Computed values

1. (101) surface of α-cristobalite SiO₂ with 4.9 Q³ silanols/nm², band of the rock of CH3 bonded to Si (the highest in wavenumber of 3 such; 3 modes per cell) at the reacting site before the step O-SiMe3* + Al2Me6 → O-Al2Me5* + SiMe4 (earlier: SiMe3(NMe2) binds at O-H and loses NMe2 as HNMe2), 1.6 nm² cell: rev-vdW-DF2 (remark: not checked against measurements) IR intensity per cell with the field normal to the surface 18 km/mol
2. bare Si0.5Ge0.5(100), with buckled dimers (p(2×2)), surface Si atom (bonded to Si and 2 Ge, and to N of the adsorbate; 0.4 Å below the adsorbate-free surface's top heavy atom) beside intact adsorbed SiMe2(NMe2)2, coverage 0.82 per nm²: PBEsol ΔSCF on r2SCAN+rVV10 geometries (remark: its lab check passed, but had no case like this; one random arrangement of the alloy; at best metastable, as a reacted form is lower) Si 2p3/2 binding energy (referenced to the vacuum level of the adsorbate-free surface, calibrated to one measured line) 104.91 eV, ΔBE(Si 2p3/2) vs. the substrate peak 0.61 eV
3. HfZrO4 in Pc, La on Zr's site next to W on Hf's site, an ordered alloy, in its lowest form at each charge: HSE06 (remark: not checked against measurements) relaxation volume ΔV_rel of the 0 charge state 9.4 Å^3
4. monoclinic ZrO2 in P21/c, As on O's site, on the O site with 3 Zr neighbours at a mean 2.09 Å, net spin 0 μB at charge +7 and 1 μB at charge +6: HSE06 (remark: it has rearranged away from the named sites; one charge is never the lowest (negative U); an unsure charge correction; the host also self-traps holes; such energies were too low in their lab check) vertical optical emission energy, defect to valence band, charge +6 before capture 0.18 eV, vertical optical transition energy for hole ionization at q = +7 4.44 eV
5. β-Si₃N₄(0001) substrate with reactive-site densities of 6.0 NH₂/nm² and 6.0 NH/nm², reaction Hf-N-H* + TaCl5 → Hf-N-TaCl4* + HCl (next cycle's ligand exchange; following N-H* + HfCl4 → N-HfCl3* + HCl and then N-HfCl3* + NH3 → N-HfCl2(NH2)* + HCl and then N-HfCl2(NH2)* + NH3 → N-HfCl(NH2)2* + HCl and then N-HfCl(NH2)2* + NH3 → N-Hf(NH2)3* + HCl; the grafted Hf is bonded to one N and two NH2 of the surface), 1.50 nm² cell: RPBE//r2SCAN+rVV10 (remark: r2SCAN+rVV10 missed its lab check on barriers; a higher saddle may lie on the way; other bonds change too; the path ends above the lowest product, and the step's own rise may be far lower) overall kinetic barrier for reaction and desorption (largest cumulative climb between any state and a later one) 1.12 eV
6. clean (110) surface of tungsten, surface W atom (bonded to 10 W, and to F and B of the adsorbate; 0.1 Å above the adsorbate-free surface's top heavy atom; one of 3 alike) beside intact adsorbed BF3, coverage 0.88 per nm²: r2SCAN+rVV10 shortest W–W bond length 2.72 Å, W-W bond length (max) 3.19 Å, bond length between surface W and adsorbate F 2.32 Å, bond length between surface W and adsorbate B 2.57 Å
7. reaction Hf(NH3)CpCl3* → Hf(HCl)(NH2)CpCl2* on Hf/N-terminated HfN(100): harmonic transition-state theory on r2SCAN+rVV10//rev-vdW-DF2 (remark: the same calculation in rev-vdW-DF2 missed its lab check on barriers; an adsorbate's ring lies on the surface, and has nearly left its metal; the barrier may be far too high, as the path may not begin at the reactant's lowest pose; a reactant or product has no intact minimum; further bonds break past the saddle) decadic logarithm of the forward rate coefficient in s⁻¹ at 200 °C -12.4, decadic logarithm of the forward rate coefficient in s⁻¹ at 300 °C -8.2, decadic logarithm of the forward rate coefficient in s⁻¹ at 400 °C -5.3
8. amorphous ZrO₂/amorphous Al₂O₃ heterostructure, O vacancy (charge +2; 3.0 Å into the amorphous Al2O3 from the interface; nearest its centre are O at 1.7 Å, Al at 2.1 Å and Al at 2.3 Å) in a stack: PBEsol on HSE06 geometries (remark: atoms' shifts narrowly missed their lab check; one small model of the interface; includes a wider rearrangement of the stack) initial-state O 1s XPS shift produced by the defect at a single atomic site 1.7 Å from its center 0.43 eV, initial-state Al 2p XPS shift produced by the defect at a single atomic site 2.1 Å from its center 0.47 eV, initial-state Al 2p XPS shift produced by the defect at a single atomic site 2.3 Å from its center 0.16 eV, initial-state Al 2p XPS shift produced by the defect at a single atomic site 2.4 Å from its center 0.88 eV, change in O 1s binding energy on introducing the defect (initial-state model, single atom, lower in value of 2 kinds of site 2.5 Å from the defect centre) 0.47 eV, initial-state O 1s core-level shift (CLS) in binding energy due to the defect for a single atom at 2.5 Å from its centre (higher in value of 2 inequivalent sites there) 0.62 eV
9. the reaction SiH4* → SiH3* + H* on Si-terminated TaSi2(10-12) precovered with 9.2 Cl per nm², 1.53 nm² cell: harmonic transition-state theory on optB88-vdW//rev-vdW-DF2 (remark: the same calculation in rev-vdW-DF2 missed its lab check on clean surfaces' barriers; the surface itself rearranges; an adsorbed state may be short-lived; the layer has a lower arrangement that the search missed; the layer rearranges into a higher form than its reference, and a lower one may exist; may include a further rebuilding of the surface; the layer is metastable) decadic logarithm of the forward rate coefficient in s⁻¹ at 200 °C -2.9, decadic logarithm of the forward rate coefficient in s⁻¹ at 300 °C -0.8, decadic logarithm of the forward rate coefficient in s⁻¹ at 400 °C 0.8
10. gallia (Ga₂O₃) in R-3c, corundum-type structure, in tension along [10-10], other stresses relaxed: r2SCAN minimum eigenvalue of the acoustic tensor at 8.8% tensile strain 14.7 GPa
11. ruthenium monosilicide (RuSi) in Pm-3m, Ga on the Si site (Ga_Si), rich limits set by the pure elements or spontaneous vacancies, ignoring other compounds: optB86b-vdW on r2SCAN geometries (remark: not checked against measurements; may not be converged with the cell's size) dissolution energy of Ga from bulk Ga (Ru-rich) -0.39 eV, dissolution energy of Ga from bulk Ga (Si-rich) 0.21 eV
12. germanium (Ge), defect pair of a substitutional Ga dopant and a substitutional Si dopant (Ga_Ge–Si_Ge), at the measured lattice, charge -1, atom: Ga with 1 Si at 2.38 Å and 3 Ge at 2.43 Å, part of the defect: HSE06 ΔSCF on r2SCAN geometries (remark: such values missed their lab check, which had only other elements; one k-point can split like atoms by about 0.3 eV) Ga 2p BE shift referenced to the gallium-on-germanium defect with charge -1 -0.02 eV
13. bare Ag(111), ordered monolayer of the carboxylic acid C7HF5O2 (R-COOH → RCOO* + ½ H2, R = pentafluorophenyl), 2.78 molecules per nm², 1 per cell: optB88-vdW on rev-vdW-DF2 geometries (remark: not checked against measurements; noisy by about 0.05 eV) work function of the bare surface 4.79 eV
14. bare CoSi2(111), ending in a Si-Co-Si trilayer, Si atom (bonded to 3 H, and to Co and Si of the surface) of intact adsorbed SiH3, coverage 0.91 per nm²: r2SCAN on r2SCAN+rVV10 geometries Si Bader charge (ground state) 1.82 e, final-state partial charge on Si from Bader analysis, including the charge of the core hole 0.81 e, ΔN_Bader of the adsorbate (core-hole state minus ground state, overestimates charge transfer) 1.07
15. the reaction CH3CH2I* → C2H5* + I* on Ru(0001) precovered with 4.9 C2H5 per nm², 1.02 nm² cell: harmonic transition-state theory on RPBE//rev-vdW-DF2 (remark: the layer has a lower arrangement that the search missed; the program warned about an electronic state; the search may have missed a lower arrangement of the layer; any barrier to entering the layer is left out) log10 γ (reaction probability per gas-phase collision with the surface, no blocking by the layer, 300 °C) -13.7
16. gaseous Hf(NH2)3F: ωB97X-D3(BJ) dipole moment 2.06 D
17. amorphous In-Ga-Zn-O (In:Ga:Zn = 10:1:1), O atom (bonded to 3 In; 3.72 Å from the defect) at an O vacancy holding one H (charge -1; as H on metal; the missing O was bonded to 4 In; nearest metals In at 2.0 Å, In at 2.0 Å, In at 2.5 Å, In at 2.5 Å and Zn at 3.4 Å): HSE06 on r2SCAN geometries (remark: such values missed their lab check; a learned potential made the glass; it may ionize in a larger cell; metals trap two of the electrons, and in HSE06 such forms are almost never as stable as charge +1) ¹⁷O C_Q 5.08 MHz
18. reaction Co(tmeda)Cl2* → CoCl2* + tmeda* on Co/Si-terminated CoSi(100) precovered with 6.4 Cl per nm², 1.56 nm² cell, tmeda: tetramethylethylenediamine: rev-vdW-DF2 (remark: this method missed its lab check on clean surfaces' barriers; the barrier may be far too high, as the path may not begin at the reactant's lowest pose; any barrier to entering the layer is left out; only an estimate, as no saddle converged) Ea,app (from the gas-phase reactant) -0.54 eV
19. NiAl in Pm-3m, Cr migration by the vacancy mechanism, on Ni's site, paired with a vacancy of Ni: optB86b-vdW on r2SCAN geometries (remark: not checked against measurements; an upper bound; activation energies built on it missed their lab check) migration energy for three-dimensional diffusion 2.57 eV, maximum saddle-point energy of the dopant-moving jumps, with the lowest dopant–vacancy pair as zero 2.26 eV
20. amorphous oxide of In and Ga in the atomic ratio 2:1, In atom (bonded to 6 O; 3.13 Å from the defect) at interstitial H (charge -1; as a hydroxyl; nearest metals In at 2.5 Å, Ga at 2.7 Å, In at 2.8 Å, In at 2.8 Å and Ga at 2.9 Å): r2SCAN (remark: not checked against measurements; a learned potential made the glass; it may ionize in a larger cell; metals trap two of the electrons, and in HSE06 such forms are almost never as stable as charge +1; includes a lasting rearrangement of the glass; without the cell's charged background, about 0.2 eV higher per unit of positive charge; with the core hole its sign may differ) initial-state In 1s core-level shift (CLS) from the mean In binding energy in the defect-free film -0.71 eV, initial-state indium 1s core-electron binding energy minus that of the same atom without the defect -0.32 eV
21. rutile germanium oxide in P4₂/mnm, defect pair of As on the Ge site and N on the O site (As_Ge–N_O), charge 0, Cs symmetry, local vibrational mode: the only one: r2SCAN (remark: its lab check passed, but had no case like this) vibrational frequency in the harmonic approximation 974 1/cm, harmonic vibrational frequency with the defect's ¹⁴N replaced by ¹⁵N 947 1/cm, harmonic wavenumber ν̃ with a nearby oxygen-16 atom replaced by oxygen-18 970 1/cm
22. reaction NiCp(NO)(g) + 2 SiH3CH3(g) → NiSi2(s) + 3/4 CpH(g) + 5/8 C2H2(g) + HCN(g) + CO(g) + 41/8 H2(g): RPBE//rev-vdW-DF2 (remark: this method missed its lab check, putting depositions too far uphill) ΔE_elec of reaction 2.43 eV, Gibbs free energy of reaction at 200 °C and 1 bar partial pressure of each gas -1.49 eV, Gibbs free energy of reaction at 300 °C and 1 bar partial pressure of each gas -2.17 eV, Gibbs free energy of reaction at 400 °C and 1 bar partial pressure of each gas -2.86 eV
23. H_i in a-In-Mg-O (In:Mg = 5:1): HISS (remark: a learned potential made the glass; the activation energy is too high, to judge by measurements on In-Ga-Zn oxides) σ(Em) for long-range migration from the deepest site, over samples, q = +1 0.17 eV
24. ordered Ga₀.₂₅Al₀.₇₅P in P-43m, Co on the Al site (Co_Al), an ordered alloy: HSE06 (remark: less sure for a partly filled d or f shell; a charge may not be stable; this method missed its lab check) (0/1+) level relative to the valence band maximum 0.08 eV, (0/1+) level's depth below the conduction band minimum 2.22 eV
25. the reaction CO2* → CO* + O* on Si-terminated Mo3Si(110) precovered with 17.0 O per nm², 1.35 nm² cell: RPBE//rev-vdW-DF2 (remark: the layer has a lower arrangement that the search missed; the surface itself rearranges; counts from the reactant's rearranged layer; the top may be too high, as its layer is in a higher form than the reactant's; the search may have missed a lower arrangement of the layer; may include a further rebuilding of the surface; it binds differently on the clean surface) ΔEa,app (covered − clean), with gas-phase reference states 1.77 eV
26. bare MgO(100), surface O atom (bonded to 5 Mg, and to Ti of the adsorbate; 0.2 Å above the adsorbate-free surface's top heavy atom) beside the adsorbed product of the step TiCl4 → TiCl3* + Cl*, coverage 0.71 per nm²: HSE06 ΔSCF on r2SCAN+rVV10 geometries (remark: its lab check passed, but had no case like this; the product may have lower forms) O 1s binding energy (referenced to the vacuum level of the adsorbate-free surface, calibrated to one measured line) 534.49 eV, ΔBE(O 1s) vs. the substrate peak 0.80 eV
27. amorphous In-Ga-Zn-O (In:Ga:Zn = 1:3:6), Zn atom (bonded to 4 O; 3.60 Å from the defect) at an O vacancy holding two H (charge 0; as two H on metals; the missing O was bonded to 4 Zn; nearest metals Zn at 1.8 Å, Zn at 2.1 Å, Zn at 2.4 Å, Zn at 2.8 Å and Ga at 3.4 Å): HSE06 on r2SCAN geometries (remark: such values missed their lab check; a learned potential made the glass) nuclear quadrupole coupling constant C_Q of ⁶⁷Zn 26.7 MHz
28. clean GaAs(110), etch step CH3Cl(g) → CH3 (on 1 As) + Cl (on 1 Ga) (CH3Cl breaking its C-Cl bond), 1.35 nm² cell: transition-state theory on rev-vdW-DF2//r2SCAN+rVV10 (remark: not checked against measurements) log base 10 of the number of barrier crossings per second per open site from the gas at 25 °C and 1 Torr -1.5, log base 10 of the number of barrier crossings per second per open site from the gas at 250 °C and 1 Torr 0.0, log base 10 of the number of barrier crossings per second per open site from the gas at 600 °C and 1 Torr 1.0, log10 of the elementary-step rate constant in s⁻¹ from the adsorbed state at T = 25 °C 1.5, log10 of the elementary-step rate constant in s⁻¹ from the adsorbed state at T = 250 °C 5.7, log10 of the elementary-step rate constant in s⁻¹ from the adsorbed state at T = 600 °C 8.0
29. C on Si's site near the interface of nitrided SiO2 on the polar faces of 4H-SiC, 2.7 Å into the amorphous SiO2 from interface 2, the C face, (000-1), of 4H-SiC against nitrided SiO2, at a site bonded to 4 O: HSE06 (remark: one site in one model) total spin moment in charge state 0 0.00 Bohr magnetons, distance from the C atom to its nearest bonded neighbor, O, in the 0 charge state 1.371 Å, Q(C) from IAO analysis, charge state 0 0.82 e
30. zirconium (Zr) in P6₃/mmc, vacancy-mediated Y diffusion, on Zr's site, paired with a vacancy of Zr: PBEsol on r2SCAN geometries (remark: the same calculation in r2SCAN missed its lab check on differences between solutes) Q with thermal equilibrium vacancies 2.62 eV, activation energy for diffusion with a frozen-in vacancy concentration 0.44 eV
31. gas-phase oxidative addition Cu(hfac) + HCl → CuH(hfac)Cl, hfac: hexafluoroacetylacetonate: PBE0-D3(BJ)//ωB97X-D3(BJ) (remark: the same calculation in ωB97M-V missed its lab check on transition metals' reaction enthalpies; a species has a lower, rearranged form; a species is a high-lying triplet, not what would really form) ΔH_rxn at 298 K 135.5 kJ mol⁻¹
32. gas-phase dissociative ionization e⁻ + Te(tBu)Cl → Te(tBu) + Cl⁺ + 2 e⁻: CCSD(T)//ωB97X-D3(BJ) (remark: not checked against measurements) thermochemical onset at 0 K 15.60 eV